{"compound": "β-Si3N4(0001) terminated with 6.0 NH2 and 6.0 NH groups per nm²", "system": "reaction N-AlEt2* + N2H4 → N-AlEt(NHNH2)* + C2H6 (co-reactant's ligand exchange; following N-H* + AlEt3 → N-AlEt2* + C2H6; the grafted Al is bonded to one N and two NH2 of the surface), 1.50 nm² cell", "method": "r²SCAN+rVV10", "remark": "this method missed its lab check on barriers; a higher saddle may lie on the way", "activation barrier (from the adsorbed state) [eV]": 1.49, "transition-state energy (relative to the separated reactants) [eV]": 0.93, "reverse barrier (from the adsorbed products) [eV]": 2.14}